DFT results

| compound | symmetry | case | functional | remark | result | experiment |
|---|---|---|---|---|---|---|
| PbSrRu$_{2}$O$_{6}$ | Imm2 | on the lattice of BaSrRu2O6 | PBE | - | average DOS within approximately ±0.2 eV of the Fermi level 0.450 states/eV per atom; near-E$_{F}$ spin polarization -45.67 %; largest local magnetic moment (spin contribution) 1.333 μ_B | - |
| HfNbGeO6 | Imm2 | - | PBE | - | average DOS within approximately ±0.2 eV of the Fermi level 0.101 states/eV per atom | - |
| GeSi$_{3}$C$_{3}$Sn | P3m1 | -1.6% uniaxial strain along [11-20] | PBE | - | average DOS within approximately ±0.2 eV of the Fermi level 0.138 states/eV per atom; energy relative to the unstrained structure 2.067 meV atom⁻¹; uniaxial stress σ (positive in tension) -2.764 GPa | - |
| SnAs | Fm-3m | on the lattice of SnSb | PW91 | - | average DOS within approximately ±0.2 eV of the Fermi level 0.493 states/eV per atom; average Fermi velocity 10.96 10⁵ m/s | - |
| Co$_{2}$GeSi | P4/mmm | - | PBEsol | - | average DOS within approximately ±0.2 eV of the Fermi level 0.572 states/eV per atom; average Fermi velocity 3.687 10⁵ m/s; near-E$_{F}$ spin polarization -6.67 %; largest local magnetic moment (spin contribution) 0.418 μ_B; direction-averaged Drude plasma frequency 5.060 eV; unscreened plasma energy in the basal plane 5.070 eV | - |
| Fe2CuNi5 | Pmmm | +1% biaxial strain in the (001) plane, other dimensions held | PBE | - | average DOS within approximately ±0.2 eV of the Fermi level 0.773 states/eV per atom; near-E$_{F}$ spin polarization -54.37 %; largest local magnetic moment (spin contribution) 2.941 μ_B; energy relative to the unstrained structure 2.653 meV atom⁻¹; mean in-plane stress σ$_{∥}$ (positive = tensile) 3.767 GPa | - |
| CoNi3 | Cmmm | -1% biaxial strain in the (001) plane | PBEsol | - | average DOS within approximately ±0.2 eV of the Fermi level 1.335 states/eV per atom; average Fermi velocity 2.531 10⁵ m/s; near-E$_{F}$ spin polarization -77.46 %; largest local magnetic moment (spin contribution) 1.741 μ_B; energy relative to the unstrained structure 3.414 meV atom⁻¹; mean in-plane stress σ$_{∥}$ (positive = tensile) -4.802 GPa | unstrained CoNi3 (Fm-3m): ordered moment 1.9 μB (for Co, neutron diffraction) |
| NiSi | Pmmn | -4.5% uniaxial strain along [001], other dimensions held | PBEsol | - | average DOS within approximately ±0.2 eV of the Fermi level 0.254 states/eV per atom; average Fermi velocity 6.024 10⁵ m/s; energy relative to the unstrained structure 37.18 meV atom⁻¹; uniaxial stress σ (positive in tension) -25.27 GPa | - |
| NbW$_{2}$Mo$_{3}$ | C2/m | -0.8% biaxial strain in the (001) plane | LDA | - | average DOS within approximately ±0.2 eV of the Fermi level 0.479 states/eV per atom; energy relative to the unstrained structure 3.647 meV atom⁻¹; mean in-plane stress σ$_{∥}$ (positive = tensile) -4.347 GPa | - |
| fluorite-type cobalt disilicide | Fm$\bar{3}$m | +1% uniaxial strain along [111] | LDA (VWN) | - | average DOS within approximately ±0.2 eV of the Fermi level 0.354 states/eV per atom; average Fermi velocity 7.285 10⁵ m/s | - |
| MnCoAs$_{4}$ | P2/m | +2% biaxial strain in the (001) plane | LAK | - | average DOS within approximately ±0.2 eV of the Fermi level 0.322 states/eV per atom; near-E$_{F}$ spin polarization -50.54 %; largest local magnetic moment (spin contribution) 2.317 μ_B | - |
| CdSnSe$_{2}$ | P$\bar{6}$m2 | - | LDA | - | average DOS within approximately ±0.2 eV of the Fermi level 0.105 states/eV per atom | - |
| CoNi$_{4}$Cu$_{5}$ | P$\bar{6}$m2 | - | PBE | - | average DOS within approximately ±0.2 eV of the Fermi level 0.888 states/eV per atom; near-E$_{F}$ spin polarization -24.47 %; largest local magnetic moment (spin contribution) 1.647 μ_B | - |
| α-titanium | - | - | RPBE | - | average DOS within approximately ±0.2 eV of the Fermi level 1.107 states/eV per atom | - |
| tantalum nitride (TaN) | P$\bar{6}$2m | +3% biaxial strain in the (0001) plane | AM05 | doubtful | average DOS within approximately ±0.2 eV of the Fermi level 0.104 states/eV per atom | - |
| MoN | P-62m | - | SCAN | - | average DOS within approximately ±0.2 eV of the Fermi level 0.807 states/eV per atom | - |
| ZrAgTeSe | R3m | at 4 GPa | PBEsol | - | average DOS within approximately ±0.2 eV of the Fermi level 0.574 states/eV per atom; average Fermi velocity 4.246 10⁵ m/s | - |
| Ni$_{2}$PtCuAl$_{2}$ | P$\bar{4}$m2 | - | PBE | - | average DOS within approximately ±0.2 eV of the Fermi level 0.616 states/eV per atom | - |
| IrNi$_{3}$GeSi$_{3}$ | Pm | - | r2SCAN | - | average DOS within approximately ±0.2 eV of the Fermi level 0.256 states/eV per atom | - |
| Hf$_{2}$TiCN$_{2}$ | Imm2 | on the lattice of Hf2ZrCN2 | PBE | - | average DOS within approximately ±0.2 eV of the Fermi level 0.351 states/eV per atom | - |
| HfZrN2 | P4/mmm | - | PBEsol | - | average DOS within approximately ±0.2 eV of the Fermi level 0.307 states/eV per atom; average Fermi velocity 10.13 10⁵ m/s | - |
| TiMo2 | I4/mmm | - | r2SCAN | - | average DOS within approximately ±0.2 eV of the Fermi level 0.769 states/eV per atom; average Fermi velocity 4.922 10⁵ m/s | - |
| VZrC$_{2}$ | P4/mmm | - | PBE | - | average DOS within approximately ±0.2 eV of the Fermi level 0.495 states/eV per atom; average Fermi velocity 3.916 10⁵ m/s; Hill shear modulus 170.7 GPa; E$_{VRH}$ 414.4 GPa; elastic stiffness constant C$_{11}$ 460.1 GPa; elastic stiffness constant C$_{12}$ 148.7 GPa | - |
| praseodymium nitride (PrN) | Fm$\bar{3}$m | +0.5% biaxial strain in the (001) plane | r2SCAN | - | average DOS within approximately ±0.2 eV of the Fermi level 3.314 states/eV per atom; average Fermi velocity 0.485 10⁵ m/s; near-E$_{F}$ spin polarization 96.88 %; largest local magnetic moment (spin contribution) 1.776 μ_B; energy relative to the unstrained structure 4.802 meV atom⁻¹; mean in-plane stress σ$_{∥}$ (positive = tensile) 3.504 GPa | - |